Calculated properties

Task: estimate the r2SCAN result for the (11-20) face of MnSe [P6₃mc, hexagonal] (MnSe-terminated, with MnSe beneath).
Answer: energy of occupied surface states above the valence band maximum 0.10 eV and average surface stress (f_xx + f_yy)/2 (positive in tension) 0.2 N/m

Q: What does PBE0 give for the silicon-vacancy pair (SiHf–VHf) in hafnon (HfSiO₄) (remark: the host may rearrange around Si_Hf–v_Hf(+2); the host may rearrange around Si_Hf–v_Hf(+1))?
A: The (+/2+) double donor level above the valence band is 1.07 eV.

Task: estimate the r2SCAN result for the yttrium-yttrium pair (YCa–YCa) in α-CaF₂ (remark: the host may rearrange around Y_Ca–Y_Ca(-1); the host may rearrange around Y_Ca(-1)).
Answer: pair binding energy ((Y_Ca-Y_Ca)⁻ from Y_Ca⁻ + Y_Ca⁰, positive = bound) 1.13 eV

Q: What does HSE06 give for Cr on In's site in In2(CN2)3 [R-3c] (remark: further charges may be stable)?
A: The (0/+) donor level above the valence band is 0.16 eV and the (0/+) donor level below the conduction band is 3.21 eV.

Q: What does r2SCAN+rVV10 with HSE06 band edges give for a vacancy on the strontium sublattice (VSr) in Ra₂SrSe₃ [P-3m1, trigonal] (in the growth limit that most favours this defect)?
A: The energy of defect formation with the Fermi level at the gap centre is 1.54 eV.

Q: What does r2SCAN give for the (11-21) surface of HfCoGa [P-62m] (ending in 2 Co over 2 Hf)?
A: The work function φ is 4.1 eV.

Q: What does r2SCAN with HSE06 band edges give for Sc2(SeO3)2(SeO4) [P21/c]?
A: The p-type doping limit above the VBM is 0.92 eV.

Q: What does r2SCAN give for the (101) surface of ErPS [Pnma] (ending in Er over Er and S) (remark: 4f levels left out)?
A: The computed electronic band gap of the surface is 0.19 eV.

Task: estimate the r2SCAN+rVV10 result for a neutral Te vacancy in Sc2TeSe2 [Immm] (Te-rich).
Answer: unrelaxed E_form 3.72 eV

Task: estimate the r2SCAN result for the (110) face of Ru₂PdGa₃ [Cmmm, orthorhombic] (Pd-terminated, with Ga beneath and, on the other side, Ga-terminated, with Ru, Ga and Ru beneath).
Answer: averaged surface energy E_surf 1.84 J m-2 and mean tensile surface stress τ (in-plane average) 2.0 N/m

Q: What does r2SCAN give for a neutral O vacancy in monoclinic Gd2O3 [C2/m] (site 2a at 0 0 0, O-rich)?
A: The unrelaxed E_form is 6.77 eV and the change in net magnetisation is 0.0 μB.

Q: What does HSE06 give for S on O's site in Ge(SeO3)2 [Pa-3] (remark: further charges may be stable)?
A: The (2+/4+) transition level above the valence band is 1.24 eV, the (2+/4+) transition level below the conduction band is 3.86 eV, the (0/2+) transition level above the valence band is 1.32 eV, the (0/2+) transition level below the conduction band is 3.77 eV, the (-/0) acceptor level above the valence band is 4.81 eV and the (-/0) acceptor level below the conduction band is 0.28 eV.